Computed values

With DD-PBE0 on HSE06 geometries, we obtain for the complex formed by the N vacancy and Mg replacing B in h-BN [P6_3/mmc, no. 194] (expt. lattice, Q = +1, spin state S = 1/2, point symmetry ≈ Cs) an integrated spin density summed over all B sites of 0.03 electrons, an integrated spin density summed over all Mg sites of 0.00 electrons and an integrated spin density summed over all N sites of 0.97 electrons.
With PBEsol on HSE06 geometries, we obtain for B on Mg's site next to N on O's site in MgO [Fm-3m] (charge +1, spin 1/2, about Cs symmetry) (remark: this charge is never the stable one) an integrated spin density summed over all B sites of -0.01 electrons, an integrated spin density summed over all Mg sites of 0.03 electrons, an integrated spin density summed over all N sites of 0.59 electrons and an integrated spin density summed over all O sites of 0.39 electrons.